Computed values

HSE06+D3(BJ) predicts that monoclinic C₂ZnN₂Se₂ in #14 has an orientationally averaged effective hole mass (harmonic average) of 1.601 m_0.

DFT-r2SCAN gives rhombohedral Ti₃Te₄ in #148 a single-crystal elastic constant C44 of 5.76 GPa, a polycrystalline Poisson's ratio ν (Hill average) of 0.377, a longitudinal acoustic velocity (polycrystalline average) of 2.825 km s⁻¹, a transverse elastic wave velocity in the polycrystal of 1.257 km s⁻¹ and an elastic-constant Debye temperature T_D of 137.8 K.